Calculated properties

When Zr_Hf-Mg_Hf in m-HfO₂ (in the q = -2 charge state) is calculated with r²SCAN (remark: such values missed their lab check), the initial-state O 1s binding-energy shift from the perfect crystal (one atom 3.1 Å from the defect's centre) is -0.90 eV, the initial-state O 1s binding-energy shift from the perfect crystal (one atom 3.3 Å from the defect's centre) is -0.87 eV, the initial-state O 1s binding-energy shift from the perfect crystal (one atom 3.7 Å from the defect's centre) is -0.81 eV, the initial-state O 1s binding-energy shift from the perfect crystal (one atom 3.8 Å from the defect's centre) is -0.36 eV, the initial-state O 1s binding-energy shift from the perfect crystal (one atom 4.1 Å from the defect's centre, the lower in value of 2 sorts there) is -0.67 eV and the initial-state O 1s binding-energy shift from the perfect crystal (one atom 4.1 Å from the defect's centre, the higher in value of 2 sorts there) is -0.39 eV. We ran PBEsol ΔSCF on r2SCAN geometries on B_Mg-B_Mg in MgO (charge +2, atom: Mg with 6 O at 2.00 to 2.19 Å and 1 B at 2.41 Å, 2.4 Å from the defect) (remark: such values missed their lab check, which had only other elements; the frozen core may make Mg's shifts 10 to 20% too large) and found that its core-level Mg 2p binding-energy shift (relative to the perfect crystal) is 0.91 eV. When a Ga atom (bonded to 4 O at 1.81 to 1.90 Å) (the higher in coupling of 2 such) in amorphous Ga-Zn oxide (Ga:Zn = 1:1) (defect-free, quenched sample 4) is calculated with r²SCAN (remark: such values missed their lab check; a learned potential made the glass), the quadrupole coupling C_Q of ⁷¹Ga is 19.1 MHz and the field-gradient asymmetry η is 0.77. When the reaction AlMe2Cl → AlMeCl* + Me* (dissociative adsorption) on Si(100) p(2×2) with buckled dimers and no adsorbates (cell area 1.18 nm²) is calculated with r2SCAN+rVV10, the change in the cell's outward dipole (with the products adsorbed, from the surface before the step) is 0.28 e Å. We ran binary-encounter-Bethe (BEB) theory on G0W0 levels//ωB97X-D3(BJ) on gaseous MgPh2 (name: diphenylmagnesium) (remark: not checked against measurements) and found that its total electron-impact ionization cross section at 10 eV is 0.993 Å², its total electron-impact ionization cross section at 12 eV is 3.12 Å², its total electron-impact ionization cross section at 15 eV is 7.20 Å², its total electron-impact ionization cross section at 20 eV is 14.3 Å², its total electron-impact ionization cross section at 30 eV is 24.0 Å² and its total electron-impact ionization cross section at 50 eV is 31.2 Å². When the aqueous cleavage of the Si-N bond of Si(CH3)3-NHSiH3 (a cluster model of SiCN) by H3PO4 with H3O⁺ (3 further explicit waters, etchant at 1 mol/L, its parts already together, direct path with no adduct) is calculated with LC-ωPBE-D3(BJ)/SMD//B3LYP-D4 (remark: this method missed its lab check; the change with temperature is unreliable; ωB97M-V's Si-N barriers are far below those from measured etch rates), the log10 of the Eyring rate per bond in s⁻¹ (80 °C, 1 mol/L of preassociated etchant) is 8.0 and the log10 of the Eyring rate per bond in s⁻¹ (160 °C, 1 mol/L of preassociated etchant) is 7.3. When a surface O atom (bonded to Ti, and to Ti of the adsorbate; 0.4 Å above the adsorbate-free surface's top heavy atom) beside the adsorbed product of the step O-TiCl3* + H2O → O-TiCl2(OH)* + HCl (earlier: TiCl4 binds at O-H and loses Cl as HCl) on hydroxylated anatase TiO₂(001) slab with 4.7 terminally bound OH per nm² of surface (coverage 0.78 × 10¹⁴ cm⁻²) is calculated with r2SCAN ΔSCF on r2SCAN+rVV10 geometries (remark: its lab check passed, but had no case like this; the real surface's full reconstruction is left out; the product may have lower forms), the core-level O 1s binding energy (from the vacuum level of the adsorbate-free surface, calibrated to one measured line) is 535.75 eV, the core-level O 1s binding-energy shift (relative to the substrate's own line) is 0.10 eV, the initial-state part of the O 1s shift (relative to the substrate's own line) is -0.12 eV and the final-state (screening) part of the O 1s shift (relative to the substrate's own line) is 0.22 eV. We ran HSE06 ΔSCF on an O atom (bonded to 1 H at 0.97 Å, 1 Ga at 1.98 Å, 1 Zn at 2.22 Å and 1 In at 2.24 Å; bonded to the added H; 3.1 Å into the amorphous InGaZnO4 from the interface) at Mg on Ga's site with added H (charge 0; 3.3 Å into the amorphous InGaZnO4 from the interface) in a stack of amorphous InGaZnO₄ with an amorphous SiO₂ overlayer (model #2) (remark: atoms' shifts narrowly missed their lab check; one small model of the interface) and found that its core-level O 1s binding-energy shift (relative to the mean line inside the amorphous InGaZnO4 without the defect) is 1.75 eV. When substitutional vanadium on the germanium site in rutile GeO₂ (P4₂/mnm) (charge +1, atom: O with 1 V at 1.85 Å and 2 Ge at 1.92 to 1.95 Å, 1.9 Å from the defect) is calculated with PBEsol ΔSCF on r2SCAN geometries (remark: such values missed their lab check; less sure, as charge may have moved towards the hole), the core-level O 1s binding-energy shift (relative to the perfect crystal) is 0.10 eV. We ran PBEsol ΔSCF on r2SCAN+rVV10 geometries on a surface Al atom (bonded to 3 N, and to C of the adsorbate; level with the adsorbate-free surface's top heavy atom) beside intact adsorbed hexafluorobutadiene on bare AlN(10-10) (coverage 1.08 per nm²) (remark: its lab check passed, but had no case like this; its calibration, in a metal, may not carry over; at best metastable, as a reacted form is lower) and found that its core-level Al 2p3/2 binding energy (from the vacuum level of the adsorbate-free surface, calibrated to one measured line) is 78.17 eV. When the gas-phase protolysis Hf(N(CH₃)₂)4 + HCOOH → Hf(N(CH₃)₂)3(HCOO) + HN(CH₃)₂ is calculated with ωB97X-D3(BJ), the reaction entropy at 298 K and 1 bar is -14.1 J/(mol K) and the zero-point contribution to the reaction enthalpy is 7.1 kJ/mol. When SiHCl₃ on bare tetragonal rutile SnO₂(110) (molecularly adsorbed at 0.78 per nm²) is calculated with r2SCAN+rVV10 (remark: at best metastable, as a reacted form is lower in r2SCAN+rVV10), the net Bader charge on the adsorbate is 0.12 e and the vacuum level shift on adsorption is -0.74 eV. When 6-layer WSe₂ in the AbA CaC AbA BcB CaC AbA stacking sequence (site order: bottom to top, uppercase = anion) is calculated with LDA (remark: not checked against measurements; the LDA lacks long-range dispersion), the interlayer binding energy (per interface) is 12.44 meV/Å². When a bilayer of H-WSeTe (Te-W-Se from the bottom) on H-WSeTe (Se-W-Te from the bottom) sliding from AbA BcB to AbA CaC stacking (site order: bottom to top, uppercase = anion) is calculated with LDA (remark: not checked against measurements; the LDA lacks long-range dispersion), the interlayer binding energy is 12.32 meV/Å². When the reaction of adsorbed RuOF₄ with adsorbed Si to give adsorbed RuOF₃ and adsorbed SiF on Ru(0001) pre-covered with 11.8 Si atoms per nm² (supercell area of 1.02 nm²) is calculated with optB88-vdW//rev-vdW-DF2 (remark: the same calculation in rev-vdW-DF2 missed its lab check on clean surfaces' barriers; the layer has a lower arrangement that the search missed; the barrier may be too high, as the path starts above the reactants' lowest state; the surface itself rearranges; the layer rearranges into a higher form than its reference, and a lower one may exist; only an estimate, as no saddle converged), the energy of the transition state less that on the clean surface, both relative to the gas is -0.64 eV. When Fe_La in hexagonal La₂O₃ (charge +1, spin 3, about Cs symmetry, nucleus: La with 7 O at 2.31 to 2.68 Å, 5.97 Å from the atom with the most spin) is calculated with HSE06 (remark: hardly checked against measurements for such a metal; the isotropic part lacks core polarization), the principal ¹³⁹La hyperfine value (smallest in size) is -4.82 MHz, the principal ¹³⁹La hyperfine value (middle in size) is -4.83 MHz and the principal ¹³⁹La hyperfine value (largest in size) is 8.43 MHz.